Calculated properties

| Compound | Space group | Case | Functional | Result |
|---|---|---|---|---|
| RuPdGa2 | Fm-3m | - | SCAN+rVV10 | density of states within about 0.2 eV of the Fermi level 0.405 states/eV per atom; mean Fermi velocity 4.826 10⁵ m/s |
| Cd$_3$ZnMg$_2$Se$_4$Te$_2$ | P1 | - | PET-OMAD-S (machine-learned potential) | bulk modulus 46 GPa |
| ordered Zn$_{0.25}$Mg$_{0.75}$S$_{0.75}$Se$_{0.25}$ | R3m | (11$\bar{2}$0) plane strained biaxially by +1.5%, remaining dimensions unchanged | r²SCAN | energy relative to the unstrained cell 4.366 meV/atom; mean in-plane stress, positive in tension 1.992 GPa |
| Ca2YS3 | P-3m1 | +3% uniaxial strain along [0001] | r²SCAN | mean transverse strain -0.767 % |